[r²SCAN+U] Mn3VO8 in Cmc21: bulk modulus divided by modulus of rigidity = 1.91, longitudinal elastic wave velocity (v_l) = 7.46 km/s, sound velocity v_T (shear mode) = 4.14 km/s, v_m = 4.61 km/s, Debye temperature = 632 K, minimum lattice thermal conductivity κ_min = 1.9 W/mK
[r²SCAN+rVV10] La₃S₂Te in P3̄m1: tellurium 5p band centre (filled states only, Fermi level at zero) = -3.76 eV, number of 3p electrons per sulfur atom in filled states = 4.5, sulfur 3p band centre (filled states only, Fermi level at zero) = -4.69 eV
[r²SCAN+rVV10] As₄La₅Te in C2/m: real part of the relative permittivity at 633 nm = 10, imaginary permittivity ε″ at 633 nm = 7.6
[r²SCAN] FeMn in C2/m: logarithmic derivative of the magnetic moment with respect to volume = 0.66, bulk modulus (K) = 106 GPa
[r²SCAN+rVV10] Br₃CsH₂ in C2/c: E_hull = 0.0 meV atom⁻¹, atomization energy per atom = 2.55 eV atom⁻¹, D_calc = 3.82 g/cm³
[r²SCAN] IrZn₁₁Zr in C2/m: reflectivity at 450 nm = 50 %, reflectivity at 550 nm = 53 %, reflectivity at 633 nm = 57 %, reflectivity at 650 nm = 57 %
[r²SCAN] Ni₂RhSb in P4/mmm: C11 = 307 GPa, C12 = 158 GPa, C13 = 149 GPa, C33 = 281 GPa, C44 = 99.3 GPa, C66 = 82.5 GPa
[r²SCAN+rVV10] Tl2CdSnS4 in I-42m: barycentre of the filled part of the Sn 5s band referenced to the valence band edge E_v = -8.61 eV, number of 5p electrons per tin atom in filled states = 2.0, number of 3p electrons per sulfur atom in filled states = 4.7, barycentre of the filled part of the S 3p band referenced to the valence band edge E_v = -2.47 eV
[r²SCAN] NbSe₄Ta₂ in C2/m: shortest Ta–Se bond length = 2.57 Å, shortest Nb–Se bond length = 2.63 Å
[r²SCAN] CsO₃SnTl in C2/c: hole effective mass at 3 degrees from the crystallographic c direction = 0.38 m_0, effective mass of holes at 3° to the bc-plane normal = 11 m_0, hole mass along the b-axis = 48 m_0
[r²SCAN] GaNbO₆Sr₂ in Fm3̄m: mean Sr Bader volume = 15.8 Å3, mean Ga Bader volume = 6.7 Å3, mean Nb Bader volume = 8.6 Å3, mean O Bader volume = 12.7 Å3
[r²SCAN+rVV10 shifted to the HSE06 gap] Ca6Se5 in C2/m: n(0) = 2.58, electronic dielectric constant = 6.65, n at 589 nm = 2.37, birefringence in the long-wavelength limit = 0.016, birefringence value (Δn) at λ = 589 nm = 0.513, direct absorption edge (α = 1 μm⁻¹) = 1.12 eV
[r²SCAN] HfFeZn2 in Cmcm: ΔH_f = -0.05 eV atom⁻¹
[r²SCAN] Mo₄RhTa₅ in P4/mmm: Im ε_inter at ħω = 0.5 eV = 122, Im ε_inter at ħω = 0.75 eV = 69, Im ε_inter at ħω = 1 eV = 58, Im ε_inter at ħω = 1.25 eV = 38, Im ε_inter at ħω = 1.5 eV = 31, Im ε_inter at ħω = 2 eV = 24
[r²SCAN shifted to the HSE06 gap] Co3(C4O4)2(OH)2 in C2/m: direct absorption edge (α = 1 μm⁻¹) = 3.27 eV, calculated absorption onset relative to the band gap = 0.01 eV, direct absorption edge (α = 10 μm⁻¹) = 4.36 eV, direct contribution to the absorption coefficient at 589 nm = 0.00 per μm, ideal solar cell efficiency for a 0.5 μm thick absorber with direct absorption only = 2.4 %
[r²SCAN+rVV10] Br₂Cl₄K₂Pd in I4/mmm: V/N = 26.4 A^3/atom